Calculated properties

crystal, case, theory, remark, ¹¹⁵In C_Q [MHz], EFG asymmetry parameter η
a-InGaZnO4 at a low density of 4.75 g/cm³, "In atom (bonded to 5 O; 3.33 Å from the defect) at interstitial H (charge -1; as H on metal; nearest metals In at 1.7 Å, In at 3.0 Å, Ga at 3.2 Å, In at 3.3 Å and Zn at 3.6 Å)", r²SCAN, "such values missed their lab check, which had only other elements; a learned potential made the glass; usually not the lowest form at this charge", 226, 0.75